| Crystal | Symmetry | Case | Theory | Remark | Result |
|---|---|---|---|---|---|
| amorphous InGaZnO_x (In/Ga/Zn molar ratio 5/1/6) | - | O atom (neighbours Ga at 1.83 Å (which has 4 O), In at 2.07 Å (5 O), In at 2.19 Å (6 O)), defect-free quenched configuration #2 | LAK ΔSCF on r2SCAN geometries | not checked against measurements; a learned potential made the glass | core-level O 1s binding-energy shift (relative to its element's mean in the defect-free film) -0.04 eV |
| wurtzite AlN with B on 8.33% of the cation sites and La on 8.33% of the cation sites | - | stress-free, one quasi-random Al40B4La4N48 cell | HSE06 | the same calculation in r2SCAN+rVV10 missed its lab check | electromechanical coupling kt² 8.1 % |
| N2 on Ru(0001) precovered with 0.25 ML O in hcp sites, (2×2) cell | - | associative (non-dissociative) adsorption at 0.99 nm⁻² | RPBE | - | shortest bond from adsorbate N to surface Ru 2.01 Å |
| AlMe3 adsorbed on α-quartz SiO2(0001) with 9.7 F per nm² | - | coverage 0.70 per nm², intact | r2SCAN+rVV10 | at best metastable, as a reacted form is lower in r2SCAN+rVV10 | net Bader charge on the adsorbate 0.04 e; vacuum level shift on adsorption 0.25 eV |
| Al/Ta-codoped ZrO2 in the antipolar Pbca phase, 12.5 cation% Al and 12.5 cation% Ta | - | σ = 0, single SQS configuration, Zr24Al4Ta4O64 | LDA | not checked against measurements | shortest edge of the pseudocubic cell 4.918 Å; middle edge of the pseudocubic cell 4.980 Å; longest edge of the pseudocubic cell 5.146 Å |
| clean W(110) | - | pentakis(dimethylamido)tantalum adsorbed on a full inhibitor layer of acetic acid (bound by AcOH → C2H3O2* + ½ H2; 7.4 per nm²), cell footprint 1.48 nm² | r2SCAN+rVV10 | not checked against measurements | molecular adsorption energy (negative if bound) -0.65 eV |
| C at a Si site of the [001] Σ5 (210) symmetric tilt grain boundary in C1 (CaF2-type) NiSi2 | - | substitutional at the most compressed Si site, one solute per 1.30 nm² | r²SCAN | not checked against measurements | segregation energy from a substitutional site in bulk NiSi2 (negative if bound) 0.19 eV |
| a-InGaO (In:Ga = 3:1) | - | O atom (bonded to 4 In; 2.32 Å from the defect) at an O vacancy holding two H (charge 0; as two H on metals; the missing O was bonded to 3 In; nearest metals In at 1.9 Å, In at 2.1 Å, In at 2.1 Å, In at 3.7 Å and In at 3.7 Å) | r²SCAN | not checked against measurements; a learned potential made the glass; with the core hole its sign may differ | initial-state O 1s binding-energy shift (relative to its element's mean in the defect-free film) 0.18 eV; initial-state O 1s binding-energy shift (relative to the same atom without the defect) 0.06 eV |
| tetragonal rutile SnO2 | - | substitutional vanadium impurity at the Sn site, charge state +1, free-carrier scattering neglected, defect concentration 1 × 10²⁰ cm⁻³ | r2SCAN + T-matrix and Boltzmann transport | this method missed its lab check on dopants that give free carriers; the change in the bonds probably reaches beyond the atoms calculated | mean phonon-defect scattering rate from the mass change alone (1.5 THz) 0.25 ns⁻¹; mean phonon-defect scattering rate from the mass change alone (2 THz) 0.82 ns⁻¹; mean phonon-defect scattering rate from the mass change alone (3 THz) 5.0 ns⁻¹; mean phonon-defect scattering rate from the mass change alone (4 THz) 23 ns⁻¹; mean phonon-defect scattering rate from the mass change alone (6 THz) 46 ns⁻¹; mean phonon-defect scattering rate from the mass change alone (8 THz) 38 ns⁻¹ |
| normal spinel MgAl2O4 | - | As_i center, at the chemical-potential limit giving the lowest formation energy, Δμ(As) = 0 eV (elemental reference) | r2SCAN with HSE06 band edges | a lower state may be missing; the guest may have taken a host atom's site; an unsure finite-size correction; not checked against measurements | formation energy with Fermi level at valence band top (charge -3) 25.66 eV |
| InGaZnO4 with an amorphous structure | - | In atom (bonded to 6 O; 3.94 Å from the defect) at interstitial H (charge -1; as H on metal; nearest metals Zn at 1.7 Å, In at 1.9 Å, Zn at 2.4 Å, In at 3.1 Å and Ga at 3.5 Å) | r²SCAN | such values missed their lab check, which had only other elements; a learned potential made the glass; usually not the lowest form at this charge | quadrupole coupling C_Q of ¹¹⁵In -153 MHz; field-gradient asymmetry η 0.53 |
| a-Si3N4 with 4.3 NH2/nm² and 4.3 NH/nm² | - | reaction OctPO3H2 → C8H18O3P* + H* (by O-H scission, opening one of the surface's Si-N bonds; OctPO3H2 = octylphosphonic acid), cell footprint 2.33 nm² | r2SCAN+rVV10 | not checked against measurements; its edge-sharing tetrahedra may be unusually reactive; one patch of a glass that a learned potential made; the slab has a lower form | reaction energy (from the separated reactants to the adsorbed products) -2.08 eV |
| Si–O bond cleavage in Si(OSiH3)2(OH)-OSiH3 (a cluster model of SiO2) by H2SO4 in aqueous solution | - | associative mechanism, 3 additional explicit waters, preformed etchant complex at 1 mol/L | ωB97M-V/SMD//B3LYP-D4 | this method missed its lab check | gas-phase electronic part of the Gibbs energy barrier at 25 °C -91.1 kJ/mol; continuum solvation part of the Gibbs energy barrier at 25 °C 89.3 kJ/mol; zero-point part of the Gibbs energy barrier at 25 °C 4.5 kJ/mol; thermal enthalpy part of the Gibbs energy barrier at 25 °C -4.0 kJ/mol; entropic (-TΔS) part of the Gibbs energy barrier at 25 °C 69.8 kJ/mol |
| In3AlAs4 | P-43m, No. 215 | H_As center, atomically ordered alloy | DD-RSH-CAM | - | highest stable charge 2 e; lowest stable charge 0.00 e |
| the aqueous conversion of [Cu(C3H4N2)(H2O)4]²⁺ (square pyramidal, doublet, ligand bound by 1 ring N, protonated at ring N) to [Cu(C3H4N2)(H2O)5]²⁺ (octahedral, doublet, ligand bound by 1 ring N, protonated at ring N) | - | balanced by liquid water; ligand, in any protonation state: imidazole | ωB97M-V/SMD//B3LYP-D4 with no outer waters | not checked against measurements | standard Gibbs energy change at 25 °C -1.1 kJ/mol |
| the gas-phase reaction MoH2(EtCp)2 → Mo(EtCp)2 + H2 | - | - | optB88-vdW//PBE0-D3(BJ) | not checked against measurements | reaction enthalpy at 298 K 125.0 kJ/mol |
| a-GaZnO (Ga:Zn = 1:5) | - | O atom (bonded to 1 Ga and 3 Zn; 3.86 Å from the defect) at an O vacancy (charge +2; the missing O was bonded to 1 Ga and 2 Zn; nearest metals Zn at 2.3 Å, Zn at 2.6 Å, Zn at 2.7 Å, Zn at 2.7 Å and Ga at 3.1 Å) | r²SCAN | not checked against measurements; a learned potential made the glass; includes a lasting rearrangement of the glass; without the cell's charged background, about 0.2 eV higher per unit of positive charge; with the core hole its sign may differ | initial-state O 1s binding-energy shift (relative to its element's mean in the defect-free film) 0.39 eV; initial-state O 1s binding-energy shift (relative to the same atom without the defect) 0.01 eV |
| t-phase (P42/nmc) ZrO2 with Sn dopants on 6.25% of cation sites and non-charge-compensating vacancies on 1.56% of O sites | - | σ = 0, single SQS configuration, Zr30Sn2O63 | r2SCAN+rVV10 | - | density 6.126 g/cm³; effective polar phonon frequency 209 cm-1 |
| CHC(O)O adsorbed on Cu(111) | - | - | rev-vdW-DF2 | - | net Bader charge on the adsorbate -1.13 e; work function change on adsorption (one adsorbate per 0.9 nm²) 0.91 eV; highest harmonic wavenumber of the adsorbate 2926 cm-1 |
| transition state of the gas-phase reaction Ru(C2H5)Cp(CO)2 + SiH(NH2)3 → RuH(C2H5)(CO)2 + Si(NH2)3(cyclo[CHCHCHCHCH]) | - | singlet path; second reactant: a molecular model of a hydride on nitride; surface modeled: silicon nitride | ωB97X-D3(BJ) | another of the model's groups binds in the highest saddle, which may lie too low | Ru-C distance (breaking bond) 2.35 Å; Ru-C Mayer bond order (breaking bond) 0.27; Si-H distance (breaking bond) 1.71 Å; Si-H Mayer bond order (breaking bond) 0.48; Ru-H distance (forming bond) 1.74 Å; Ru-H Mayer bond order (forming bond) 0.43 |
| NH2NH adsorbed on Hf/N-terminated HfN(100) | - | - | rev-vdW-DF2 | this method missed its lab check; the program warned about an electronic state | formation energy (against NH3(g) and H2(g)) 0.11 eV |
| a-GaZnO (Ga:Zn = 1:2) | - | interstitial H (charge 0; as H on metal; nearest metals Zn at 1.7 Å, Zn at 1.9 Å, Ga at 2.9 Å, Zn at 3.6 Å and Ga at 3.7 Å) | r²SCAN | not checked against measurements; a learned potential made the glass; the structure isn't a minimum in HSE06; this form is never the stable one in HSE06 | standard deviation of the whole ESR pattern from In, Ga and H hyperfine splittings 11.6 mT; standard deviation of the whole ESR pattern from In, Ga and H hyperfine splittings (without the nucleus that adds most) 0.8 mT; participation ratio of the spin (as a share of a cell of about 160 atoms) 0.059 |
| SiH(NMe2)3 adsorbed on bare bixbyite Y2O3(111) | - | coverage 0.52 per nm², intact | r2SCAN+rVV10 | at best metastable, as a reacted form is lower in r2SCAN+rVV10 | deformation energy of the surface 0.13 eV; deformation energy of the adsorbate 0.45 eV; interaction energy of the deformed adsorbate and surface -2.25 eV; nonlocal dispersion term of the adsorption energy -0.69 eV |
| amorphous In-Ga oxide (In:Ga = 1:5) | - | Ga atom (bonded to 5 O at 1.91 to 1.98 Å), defect-free, quenched sample 2 | r²SCAN | such values missed their lab check; a learned potential made the glass | quadrupole coupling C_Q of ⁷¹Ga 25.2 MHz; field-gradient asymmetry η 0.28 |
| gaseous TiCl2(OEt) | - | name: dichloro(ethoxo)titanium | ωB97M-V without VV10//ωB97X-D3(BJ) | - | dipole moment 3.77 D |
| t-HfO2 | - | B_Hf center | r2SCAN with HSE06 band edges | the host's gap may be too narrow; the carriers probably lie mostly on the host's atoms; this method missed its lab check | transition level above valence band (+3/+2) 1.24 eV; transition level below conduction band (+3/+2) 5.13 eV |
| wurtzite GaN | - | In_Ga-Vac_N complex, spin state with total moment 0 μB for defect charge +1 and 1 μB for defect charge 0 | DD-r2SCAN | - | transition level above valence band (+1/0) 3.24 eV; transition level below conduction band (+1/0) 0.45 eV |
| perovskite (SrHfO3)_8 cell with 2 H inserted interstitially and 1 of the Sr sites left empty | - | lowest-energy config. found, stress = 0, SG Pm, pseudocubic a ≤ b ≤ c, single domain, 0 K, const. strain | PBEsol | not checked against measurements | permittivity between fields of ±1 MV/cm (along a) 29.0; polarization induced by 1 MV/cm (along a, in the stiffer sense) 2.44 μC/cm²; energy density stored at 1 MV/cm (along a, in the stiffer sense) 1.21 J/cm³; polarization induced by 1 MV/cm (along a, in the softer sense) 2.51 μC/cm²; energy density stored at 1 MV/cm (along a, in the softer sense) 1.26 J/cm³ |
| Al3Sc | Pm-3m | He migration by the interstitial mechanism, at the highest saddle for diffusion in three dimensions, He next to 1 Sc and 2 Al | r²SCAN | - | vibrational energy ħω of He in the fixed host (lower of two modes across the path) 49 meV; vibrational energy ħω of He in the fixed host (higher of two modes across the path) 124 meV |
| bare anatase-phase TiO2 (101) substrate | - | surface Ti atom (bonded to 5 O, and to Cl of the adsorbate; 0.7 Å below the adsorbate-free surface's top heavy atom) beside intact adsorbed MoO2Cl2, θ = 0.86 nm⁻² | HSE06 ΔSCF on r2SCAN+rVV10 geometries | its lab check passed, but had no case like this; partly dissociated, with a bond stretched by over 18%; less sure for a transition metal in a compound | core-level Ti 2p3/2 binding-energy shift (relative to the substrate's own line) 0.14 eV |
| F on O's site in amorphous In-Ga-Zn oxide (In:Ga:Zn = 2:3:1) | - | mean over 4 sites with 2 In + 2 Ga around the replaced O | HSE06 | a learned potential made the glass; not checked against measurements; some of its traps are shallow in r2SCAN, and may ionise in a larger cell | transition level below conduction band (+1/-1) -0.63 eV |
| SiO2 on Si(001) | - | Si dangling bond (backed by three Si, a model of the Pb1 centre) near the interface, 0.6 Å into the Si from interface 2, total charge 0, reaction: Si-H + H2O → Si-OH + H2 | RPBE + transition-state theory with a kT/h prefactor | one path at one site in one model; not checked against measurements | log10 of the zero-point-corrected forward rate per second (at 125 °C) -2.5; log10 of the zero-point-corrected forward rate per second (at 400 °C) 4.0 |